Task: estimate the r2SCAN+rVV10 result for the removal of one surface atom as H2O(g) on initially bare α-quartz SiO2(0001), closed by siloxane bridges, after adsorbing 2.8 HBr per nm² (1.44 nm² cell) (remark: not checked against measurements; a rebuilt layer, which a real surface needn't reach; an upper bound).
Answer: energy cost of removal at the easiest site found, with any ligands abstracted from the surface 1.68 eV

Q: What does rev-vdW-DF2 give for the reaction Ir(EtCp)(chd)* → Ir(cyclo[C(CH2CH2)CHCHCHCH])(chd)* + H* on Ir(100) (chd: 1,3-cyclohexadiene) (remark: this method missed its lab check; an adsorbed state has a lower form, perhaps behind a barrier)?
A: The forward barrier E_a,fwd, referenced to the adsorbed reactant is 0.59 eV.